We ran DFT-r2SCAN on the (111) face of UWC2 (space group Pnma) and found that its electron work function is 3.58 eV.

When the (012) surface of NiPd3Si4 (space group P21/m) (no spin) is calculated with DFT-r2SCAN, the electron work function is 4.80 eV.

We ran DFT-r2SCAN on the (302) face of BaAu2Ga2 (space group Pnma) and found that its electron work function is 3.38 eV.

We ran DFT-r2SCAN on the (001) face of Pd4CdSi2 (space group P4_2/mnm) and found that its electron work function is 4.25 eV.

We ran DFT-r2SCAN on the (110) face of ordered Hf0.5Zr0.5Re (space group Fm-3m) and found that its electron work function is 4.50 eV.

We ran DFT-r2SCAN on the (130) face of ZrMoMn (space group Cmcm) and found that its electron work function is 3.85 eV.

When the (100) face of WSi (space group P2_13) is calculated with DFT-r2SCAN, the electron work function is 4.35 eV.

We ran r2SCAN+rVV10 on the (210) face of CaMgPd (space group Pnma) and found that its electron work function is 3.38 eV.